First-principles data

| Formula | Symmetry | measured | Method | Formation energy from the elements [eV atom⁻¹] |
|---|---|---|---|---|
| triclinic LaMnHfO5 | P1, #1 | - | r2SCAN+U | -3.28 |
| trigonal Sc2Co3Ni5 | P3m1, #156 | - | r²SCAN | -0.27 |
| orthorhombic iron dioxide (FeO2) | Ima2, #46 | - | r2SCAN+U | -0.94 |
| tetragonal MoSe | I4/mmm, #139 | Mo6Se6 (phase not stated): formation enthalpy = -478.4 kJ/mol, or -0.4132 eV/atom (298 K, fluorine combustion calorimetry) | r2SCAN+rVV10 | -0.20 |